rhombohedral Br3CoH3O (space group R3c) was studied in DFT-r2SCAN, where its largest atomic magnetic moment equals 2.54 μ_B, its μ0M equals 0.00 T and its energy of the lowest non-ferromagnetic order relative to the ferromagnetic state equals -96 meV per magnetic atom.
tetragonal CdFeMo2O8 (space group I-4) was studied in r2SCAN+U, where its largest atomic magnetic moment equals 3.61 μ_B, its μ0M equals 0.00 T and its energy of the lowest non-ferromagnetic order relative to the ferromagnetic state equals -1.5 meV per magnetic atom.
FeBrF (space group P21/c) was studied in r2SCAN+rVV10, where its largest atomic magnetic moment equals 3.38 μ_B, its μ0M equals 0.00 T and its energy of the lowest non-ferromagnetic order relative to the ferromagnetic state equals -1 meV per magnetic atom.
monoclinic Cl6CuTh (space group C2) was studied in DFT-r2SCAN, where its largest atomic magnetic moment equals 0.59 μ_B, its μ0M equals 0.00 T and its energy of the lowest non-ferromagnetic order relative to the ferromagnetic state equals -1 meV per magnetic atom.
Sr4FeSnO8 (space group P4/mmm) was studied in DFT-r2SCAN (remark: the magnetic order is undecided), where its largest atomic magnetic moment equals 3.12 μ_B, its μ0M equals 0.23 T, its abs(P(EF)) equals 29 % and its energy of the lowest non-ferromagnetic order relative to the ferromagnetic state equals 0.0 meV per magnetic atom.
Within DFT-r2SCAN, tetragonal Mn2O5RaY (space group P4/mmm) is found to have a largest atomic magnetic moment of 3.58 μ_B, a μ0M of 0.00 T, an abs(P(EF)) of 0.0 % and an energy of the lowest non-ferromagnetic order relative to the ferromagnetic state of -117 meV per magnetic atom.
Within r2SCAN+U, monoclinic GdO6ScW (space group P2/c) is found to have a largest atomic magnetic moment of 6.88 μ_B, a μ0M of 0.00 T and an energy of the lowest non-ferromagnetic order relative to the ferromagnetic state of -1 meV per magnetic atom.
Within DFT-PBE, tetragonal As2K5Mn6Sb4 (space group I4/mmm) is found to have a largest atomic magnetic moment of 3.80 μ_B and an energy of the lowest non-ferromagnetic order relative to the ferromagnetic state of -326 meV per magnetic atom.
Within DFT (LDA), cubic Be3Mn (space group Pm-3m) is found to have a largest atomic magnetic moment of 0.77 μ_B, a μ0M of 0.27 T, an abs(P(EF)) of 59 % and an energy of the lowest non-ferromagnetic order relative to the ferromagnetic state of 5 meV per magnetic atom.
Within r2SCAN+U, monoclinic CrF8Ta (space group C2/c) (remark: the magnetic order is undecided) is found to have a largest atomic magnetic moment of 2.42 μ_B, a μ0M of 0.20 T and an energy of the lowest non-ferromagnetic order relative to the ferromagnetic state of 0.0 meV per magnetic atom.
triclinic F6FeOs (space group P-1) was studied in r2SCAN+U, where its largest atomic magnetic moment equals 3.48 μ_B, its μ0M equals 0.00 T and its energy of the lowest non-ferromagnetic order relative to the ferromagnetic state equals -14 meV per magnetic atom.
FeVO3 (space group R-3) was studied in DFT-r2SCAN, where its largest atomic magnetic moment equals 3.69 μ_B, its μ0M equals 0.70 T, its abs(P(EF)) equals 100 % and its energy of the lowest non-ferromagnetic order relative to the ferromagnetic state equals -169 meV per magnetic atom. When FeVO3 (phase not stated) is measured, the saturation moment per atom is 0.03 μB (4.2 K, at 11 kG, weak net moment, vibrating coil magnetometer).
tetragonal Cr2O6V (space group P4_2/mnm) was studied in r2SCAN+U, where its largest atomic magnetic moment equals 2.09 μ_B, its μ0M equals 0.67 T, its abs(P(EF)) equals 100 % and its energy of the lowest non-ferromagnetic order relative to the ferromagnetic state equals 41 meV per magnetic atom.
orthorhombic F4Li2Mn (space group Imma) was studied in r2SCAN+U, where its largest atomic magnetic moment equals 4.21 μ_B, its μ0M equals 0.00 T and its energy of the lowest non-ferromagnetic order relative to the ferromagnetic state equals -1 meV per magnetic atom.
Within r2SCAN+U, CsCrF3 (space group C2/c) is found to have a largest atomic magnetic moment of 3.04 μ_B, a μ0M of 0.00 T and an energy of the lowest non-ferromagnetic order relative to the ferromagnetic state of -31.2 meV per magnetic atom.
Within DFT-r2SCAN, cubic H2SnTi7 (space group Fm-3m) is found to have a largest atomic magnetic moment of 0.42 μ_B, a μ0M of 0.00 T, an abs(P(EF)) of 0.0 % and an energy of the lowest non-ferromagnetic order relative to the ferromagnetic state of -1 meV per magnetic atom.
Within DFT-r2SCAN, Pr2MgIrO6 (space group P21/c) (remark: 4f moments left out; the magnetic order is undecided) is found to have a largest atomic magnetic moment of 0.47 μ_B, a μ0M of 0.09 T and an energy of the lowest non-ferromagnetic order relative to the ferromagnetic state of 0.0 meV per magnetic atom.
PbCoCl4 (space group I-42d) was studied in r2SCAN+U+rVV10, where its largest atomic magnetic moment equals 2.58 μ_B, its μ0M equals 0.00 T and its energy of the lowest non-ferromagnetic order relative to the ferromagnetic state equals -1 meV per magnetic atom.
BaMn3O4 (space group C2/m) was studied in r2SCAN+U, where its largest atomic magnetic moment equals 3.96 μ_B, its μ0M equals 0.00 T and its energy of the lowest non-ferromagnetic order relative to the ferromagnetic state equals -110 meV per magnetic atom.
Within r2SCAN+U, triclinic Fe3Li4O8V (space group P1) (remark: the magnetic order is undecided) is found to have a largest atomic magnetic moment of 3.72 μ_B, a μ0M of 0.00 T and an energy of the lowest non-ferromagnetic order relative to the ferromagnetic state of -124 meV per magnetic atom.
Within r2SCAN+rVV10, triclinic CsS2V (space group P-1) is found to have a largest atomic magnetic moment of 1.27 μ_B, a μ0M of 0.00 T and an energy of the lowest non-ferromagnetic order relative to the ferromagnetic state of -34 meV per magnetic atom.
orthorhombic Co3Li5O8 (space group F222) was studied in r2SCAN+U, where its largest atomic magnetic moment equals 0.96 μ_B and its μ0M equals 0.00 T.
Within DFT-r2SCAN, orthorhombic Cu4F12La (space group Immm) is found to have a largest atomic magnetic moment of 0.88 μ_B, a μ0M of 0.00 T, an abs(P(EF)) of 0.0 % and an energy of the lowest non-ferromagnetic order relative to the ferromagnetic state of -14 meV per magnetic atom.
NiTiF6 (space group R-3) was studied in r2SCAN+rVV10, where its largest atomic magnetic moment equals 1.72 μ_B, its μ0M equals 0.00 T and its energy of the lowest non-ferromagnetic order relative to the ferromagnetic state equals -3 meV per magnetic atom.